According to LDA, L12 Fe3Ga (spins ferromagnetic) has a calculated band gap of 0.00 eV.